Calculated properties

## 15R-zinc sulfide, Ga incorporated on the Zn sublattice ($\mathrm{Ga_{Zn}}$) (site 4 of 5), substitution level 1/20
PBE0 results
remark: doubtful
theoretical widest DOS gap near the Fermi level E$_F$: 2.444 eV
net spin magnetization integrated over the cell: 0.500 μ_B
largest local magnetic moment (spin contribution): 0.124 μ_B
experimental value: ZnS (phase not stated): band gap 3.8 eV (n-type)

## Nb$_2$WMo$_2$(0001) surface (R$\bar{3}$m), t$_{film}$ = 13.8 Å
optB86b-vdW results
mean density of states in a window of roughly ±0.2 eV centred on E$_F$: 0.780 states/eV per atom

## HfZrTi2O8 (Cm), neutral O vacancy (site 2 of 8), 36-atom cell, from the pure elements
r²SCAN+D3(BJ) results
remark: doubtful: it includes the strain energy of another functional's geometry
formation energy E$_f$: 6.06 eV

## GaBN2 (R3m), (11-20) surface, 5.8 Å film
HSE06@PBE results
theoretical direct gap E$_g$,dir: 3.602 eV